| formula | case | theory | remark | result |
|---|---|---|---|---|
| amorphous SiO2 surface bearing 4.1 OH groups per nm² | reaction [C6H4N3]* + MoO2Cl2 → Cl* + [C6H4N3]MoO2Cl at a full inhibitor layer of benzotriazole (bound by benzotriazole + OH* → C6H4N3* + H2O; 2.1 per nm²), 1.45 nm² slab cell, gas phase at 10 Pa | transition-state theory on r2SCAN+rVV10 | not checked against measurements; an unconfirmed saddle; one patch of a glass that a learned potential made; the slab has a lower form; with estimated vibrations | log10 of the frequency factor for reaction of the adsorbed molecule in s⁻¹ at 400 °C 13.2; log10 of the forward rate constant from the adsorbed state (s⁻¹) at 400 °C 2.2 |
| bare W(110) | reaction [CH2O]* + HfCp2Me2 → Me* + [CH2O]Hf(C5H5)2Me* (HfCp2Me2 = bis(cyclopentadienyl)dimethylhafnium) at a full inhibitor layer of trimethoxy(propyl)silane (bound by Si(nPr)(OMe)3 → SiC5H13O2* + CH2O* + ½ H2; 2.0 per nm²), 1.48 nm² cell, gas at 10 Pa | transition-state theory on r2SCAN+rVV10 | not checked against measurements; an unconfirmed saddle; with estimated vibrations | log10 of the frequency factor for reaction of the adsorbed molecule in s⁻¹ at 250 °C 10.0; log10 of the forward rate constant from the adsorbed state (s⁻¹) at 250 °C -1.4 |
| clean Ru(0001) surface | reaction Hf(OtBu)4 → Hf(OtBu)3* + OtBu* (Hf(OtBu)4 = tetrakis(tert-butoxo)hafnium) at a full inhibitor layer of 3-hexyne (bound by hexyne → C6H9* + ½ H2; 3.2 per nm²), less one molecule per cell,, 1.57 nm² slab cell, gas phase at 10 Pa | transition-state theory on r2SCAN+rVV10 | not checked against measurements; from a constrained structure, not a true saddle; the inhibitors move aside, over an unknown barrier; with estimated vibrations | log10 of the frequency factor for reaction of the adsorbed molecule in s⁻¹ at 250 °C 11.8; log10 of the forward rate constant from the adsorbed state (s⁻¹) at 250 °C -17.3 |
| clean TiN(100) | reaction [C5H9O2]* + Ru(tmm)(CO)3 → [C5H9O2]Ru(tmm)(CO)2* + CO (Ru(tmm)(CO)3 = tricarbonyl(trimethylenemethane)ruthenium) at a full inhibitor layer of pivalic acid (bound by tBuCOOH → C5H9O2* + ½ H2; 3.9 per nm²), 1.78 nm² slab cell, gas phase at 10 Pa | transition-state theory on r2SCAN+rVV10 | not checked against measurements; from a constrained structure, not a true saddle; its electronic state is in doubt; the reference layer relaxed to a lower form; with estimated vibrations | log10 of the frequency factor for reaction of the adsorbed molecule in s⁻¹ at 250 °C 11.3; log10 of the forward rate constant from the adsorbed state (s⁻¹) at 250 °C -76.0 |
| clean Mo(110) surface | reaction Hf(NMe2)4 → Hf(NMe2)3* + NMe2* (Hf(NMe2)4 = tetrakis(dimethylamido)hafnium) at a full inhibitor layer of butylphosphonic acid (bound by BuPO3H2 → PC4H10O3* + ½ H2; 5.9 per nm²), 1.54 nm² slab cell, gas phase at 10 Pa | transition-state theory on r2SCAN+rVV10 | not checked against measurements; a structure isn't fully relaxed; a surface atom is drawn up, over an unknown barrier; an inhibitor lifts off the surface, over an unknown barrier; from a constrained structure, not a true saddle; includes a rearrangement of the surface; its electronic state is in doubt; the inhibitors move aside, over an unknown barrier; the top may be a constrained point on the way into the layer; with estimated vibrations | log10 of the frequency factor for reaction of the adsorbed molecule in s⁻¹ at 250 °C 9.1; log10 of the forward rate constant from the adsorbed state (s⁻¹) at 250 °C -53.6 |
| amorphous Si3N4 with 4.3 NH2 and 4.3 NH per 100 Å² of surface | reaction Mo(CO)6 → MoC6O6(NH2)* (in which the surface's Si-N bond parts, with what it took from the surface in brackets) at a full inhibitor layer of benzotriazole (bound by benzotriazole + NH2* → C6H4N3* + NH3; 3.4 per nm²), less one molecule per cell,, 1.16 nm² slab cell, gas phase at 10 Pa | transition-state theory on r2SCAN+rVV10 | not checked against measurements; from a constrained structure, not a true saddle; its edge-sharing tetrahedra may be unusually reactive; one patch of a glass that a learned potential made; the slab has a lower form; with estimated vibrations | log10 of the frequency factor for reaction of the adsorbed molecule in s⁻¹ at 250 °C 12.2; log10 of the forward rate constant from the adsorbed state (s⁻¹) at 250 °C -22.9 |
| amorphous HfO2 surface bearing 6.7 OH groups per nm² | reaction HfCp(NMe2)3 → HfCp(NMe2)3* (between the inhibitors; HfCp(NMe2)3 = (cyclopentadienyl)tris(dimethylamido)hafnium) at a full inhibitor layer of 1,3-dimethylimidazol-2-ylidene (bound by IMe + H* → C5H9N2*; 0.8 per nm²), 1.19 nm² slab cell, gas phase at 10 Pa | transition-state theory on r2SCAN+rVV10 | not checked against measurements; from a constrained structure, not a true saddle; one patch of a glass that a learned potential made; the top may be a constrained point on the way into the layer; with estimated vibrations | log10 of the frequency factor for reaction of the adsorbed molecule in s⁻¹ at 250 °C 13.1; log10 of the forward rate constant from the adsorbed state (s⁻¹) at 250 °C 9.1 |
| amorphous Al2O3 surface bearing 7.2 OH groups per nm² | reaction OH* + EtSH → SEt* + H2O (EtSH = ethanethiol), 1.11 nm² slab cell, gas phase at 10 Pa | transition-state theory on r2SCAN+rVV10 | this method missed its lab check on sticking probabilities; an unconfirmed saddle; one patch of a glass that a learned potential made; other bonds change too; the slab has a lower form; with estimated vibrations | log10 of the frequency factor for reaction of the adsorbed molecule in s⁻¹ at 250 °C 12.1; log10 of the forward rate constant from the adsorbed state (s⁻¹) at 250 °C 6.4 |